Calculated properties

1T-PtSe$_{2}$ in #164, +2.25% shear strain between [11-20] and [0001] by optB88-vdW (remark: without LO-TO splitting) -> highest optical phonon frequency at Γ 216 cm-1
MgSnS2 in P3m1 by SCAN -> formation energy per atom -0.98 eV atom⁻¹
Pt$_{3}$RhCu$_{2}$Al$_{6}$ in #107 by PBEsol -> calculated VBM–CBM gap 0.00 eV
Ti6NbMo2Ni3 in Cmmm by HSE06 -> calculated VBM–CBM gap 0.00 eV
K$_{2}$CdZrO$_{4}$ in #82 by r2SCAN+D3(BJ)-ATM -> volume per atom 18.2 Å³ per atom
CuAlC4N4 in P-43m by HSE06 -> calculated VBM–CBM gap 4.46 eV
HfNbTi2C4 in Cmmm by r²SCAN -> unit-cell edge length a 6.311 Å, cell length b 8.890 Å, c 3.151 Å, mass density 7.798 g/cm3, average distance from each atom to its closest neighbor 2.212 Å
TaRu$_{3}$Al$_{2}$ in #123 by MACE-MPA-0 (machine-learned potential) -> volume per atom 14.5 Å³ per atom
RbSnBr$_{3}$ in #167 by HSE06 -> highest Gamma-point phonon wavenumber of the calculated cell 149.1 cm-1
ordered YSb$_{0.25}$As$_{0.75}$ in #221 by PBEsol -> VRH shear modulus G 50.03 GPa, Young's modulus (Voigt–Reuss–Hill average) 123.5 GPa, highest Gamma-point phonon wavenumber of the calculated cell 223.1 cm-1, energy relative to the composition-weighted average of YSb and YAs in their Fm-3m forms 44.21 meV/atom, Poisson's ratio (Voigt–Reuss–Hill average) 0.235, longitudinal sound velocity v$_{l}$ (polycrystalline) 4.977 km s⁻¹
CuAgBi2O4 in C2/m by SevenNet-l3i5 (machine-learned potential) -> volume per atom 18.2 Å³ per atom
Ni$_{2}$B in #140, +1.2% uniaxial strain along [001] by PET-OMAD-S (machine-learned potential) (remark: without LO-TO splitting) -> highest optical phonon frequency at Γ 494 cm-1